First-principles data

compound	symmetry	case	method	remark	result
additional Br atom in a-W₂N	-	in one cell, at the most stable site, with nearby atoms W 2.55, W 2.68, W 2.73, N 2.89, W 2.93, W 2.95, W 3.21 Å away, without zero-point energy	RPBE on rescaled r²SCAN geometries	not checked against measurements; a site's energy may be too low, if the glass itself settled; a most stable site has a host atom moved to another place, and a lower one may have been missed; a learned potential made the glass	ΔE_sol per atom from Br₂(g) at the lowest-energy site 1.34 eV
amorphous In-Ga-Zn oxide (In:Ga:Zn = 2:3:1)	-	O atom (bonded to 1 In and 2 Ga; 2.80 Å from the defect) at an O vacancy holding two H (charge 0; as two H on metals; the missing O was bonded to 2 In and 1 Ga; nearest metals Ga at 1.8 Å, In at 2.1 Å, In at 2.5 Å, Ga at 3.0 Å and Zn at 3.0 Å)	r²SCAN	not checked against measurements; a learned potential made the glass; with the core hole its sign may differ	initial-state contribution to the O 1s binding energy shift from the average over O atoms in the defect-free film 0.86 eV; O 1s binding energy shift in the initial-state approximation, relative to the same atom without the defect 0.35 eV
Ta₄N₃	I4/mmm	rhenium-on-tantalum substitution, rocksalt superstructure with ordered vacancies, minimum over the inequivalent sites	RPBE on r²SCAN geometries	not checked against measurements	Re impurity formation energy, referenced to bulk Re and bulk Ta 2.18 eV
Ti₂AlN	P6₃/mmc	magnesium-on-aluminum substitution	r²SCAN	not checked against measurements	Mg impurity formation energy, referenced to bulk Mg and bulk Al 1.20 eV
bare anatase TiO2(101)	-	reaction Ti* + WCl6(g) → [1 W in Ti's place, with 2 Cl adsorbed]* + TiCl4(g) at a top Ti atom (originally bonded to 5 O), 1.55 nm² cell	HSE06-D3(BJ)//r²SCAN+rVV10	not checked against measurements	reaction energy ΔE of the surface conversion -1.52 eV
a free-standing (101) film of 6 cation layers cut from anatase (I41/amd) TiO2	-	2×1 cell, bare, doped with 1 Ge for Ti per 39 Å² cell, dopants in the second cation layer	r²SCAN+rVV10	not checked against measurements	mean bond-vector displacement upon doping in cation plane 1 from the face nearest the dopants 0.03 Å; mean bond-vector displacement upon doping in cation plane 2 from the face nearest the dopants 0.05 Å; mean bond-vector displacement upon doping in cation plane 3 from the face nearest the dopants 0.03 Å; mean bond-vector displacement upon doping in cation plane 4 from the face nearest the dopants 0.01 Å; mean bond-vector displacement upon doping in cation plane 5 from the face nearest the dopants 0.01 Å; mean bond-vector displacement upon doping in cation plane 6 from the face nearest the dopants 0.00 Å
zinc-blende InP	-	phosphorus vacancy defect adjacent to a hydrogen interstitial defect, charge +1, spin 1/2, about Cs symmetry, nucleus: In with 4 P at 2.56 to 2.57 Å, 4.26 Å from the atom with the most spin	r²SCAN on HSE06 geometries	this charge is never the stable one; the isotropic part lacks core polarization; in a test radical the isotropic part was over 25% off the all-electron value	Fermi contact hyperfine parameter a of ¹¹⁵In 120 MHz; b(¹¹⁵In) (A∥ = a + 2b) 6.19 MHz
aqueous-phase Si–H scission by OH⁻ in the SiH(SiH₃)F-H cluster model of Si	-	3 additional explicit water molecules, 1 M etchant, associative mechanism	PBE0-D3(BJ)/SMD//B3LYP-D4	this method missed its lab check; another path, with a much lower barrier, may be taken instead; rough, as its top isn't a saddle	largest free energy barrier at 25 °C measured from the reactants or any preceding minimum 32.6 kJ mol⁻¹; log10(k_Eyring/s⁻¹) per bond at 25 °C with 1 mol/L etchant 7.1
monoclinic ZrO₂	P2₁/c	carbon interstitial defect, total magnetization (μB): 1 for q = -3, 0 for q = -4, metastable minimum for q = -4	DD-r²SCAN	one charge is never the lowest (negative U); the same atoms are lower as another defect	(3−/4−) charge transition level above the VBM 4.74 eV; (3−/4−) charge transition level below the CBM 1.27 eV
gaseous Ti(C2H5)2Cl2	-	-	ωB97X-D3(BJ)	-	magnitude of the dipole moment 2.42 D
GeSe₂ in the amorphous state	-	one NH3 molecule, at one cell's bottleneck, in a ring of 10 Ge and 10 Se atoms, centred 2.37 Å from the nearest atom of the undisturbed glass, closest contact N to Se 2.65 Å	r²SCAN on r²SCAN+rVV10 geometries	not checked against measurements; a learned potential made the glass; the top is approximate, as no saddle converged	permeation barrier (highest point on the lowest-barrier path through the glass, relative to the free gas) 0.23 eV; Ea for diffusion (highest transition state on the easiest route through the glass vs. the most stable site) 0.53 eV
bilayer of H-WSTe (Te-W-S from the bottom) on H-WSTe (S-W-Te from the bottom) in AbA CbC stacking	-	atomic planes listed from the bottom, A/B/C for anions and a/b/c for cations	rev-vdW-DF2	not checked against measurements; sensitive to the choice of valence shells	relative energy with respect to AbA BaB stacking 54.60 meV per unit cell; vertical distance between the nearest atomic planes of adjacent layers 3.812 Å
4H-SiC	-	lanthanum-on-carbon substitution, 4H structure, La displaced from the hexagonal carbon site on relaxation, defect charge +3, 1×10²⁰ defects per cm³, excluding scattering by free carriers	HSE06 (partly with r²SCAN force constants) + T-matrix and Boltzmann transport	the same calculation in r2SCAN missed its lab check on dopants that give free carriers; the defect's scattering is probably a little low; from a small supercell, whose images affect the defect strongly	average phonon-defect scattering rate at 2 THz due to force-constant changes only 0.77 ns⁻¹; average phonon-defect scattering rate at 3 THz due to force-constant changes only 5.9 ns⁻¹; average phonon-defect scattering rate at 4 THz due to force-constant changes only 58 ns⁻¹; average phonon-defect scattering rate at 6 THz due to force-constant changes only 190 ns⁻¹; average phonon-defect scattering rate at 8 THz due to force-constant changes only 240 ns⁻¹; average phonon-defect scattering rate at 12 THz due to force-constant changes only 200 ns⁻¹
ordered GeSe₀.₇₅S₀.₂₅	P1̄	gadolinium-on-germanium substitution, at the 2i position of the ordered alloy, a site surrounded by 1 S and 2 Se atoms at 2.53 Å on average	r²SCAN+rVV10 with HSE06 band edges + a hydrogenic model with r²SCAN's band mass	this method missed its lab check; 4f levels left out	(+/0) charge transition level above the VBM 1.44 eV; (+/0) charge transition level below the CBM 0.01 eV
Ru interstitial in a-Sc₂O₃	-	q = +3 e, Fermi level in mid-gap, arithmetic mean over the global-minimum sites of the cells	r²SCAN	not checked against measurements; a learned potential made the glass	dissolution energy relative to bulk Ru 2.81 eV; solution energy with a gas-phase Ru atom as reference -3.46 eV
ordered Hf₀.₅Zr₀.₅O₂	Pc	aluminum-on-zirconium substitution adjacent to a lanthanum-on-hafnium substitution, polar orthorhombic phase, Hf and Zr in alternate (001) planes, charge -1, spin 1/2, about C1 symmetry, nucleus: O with 2 Hf at 2.04 to 2.14 Å and 1 Zr at 2.16 Å, 4.6 Å from the atom with the most spin	HSE06	this charge is never the stable one	p-projected spin magnetization within the atom's PAW sphere 0.023 electrons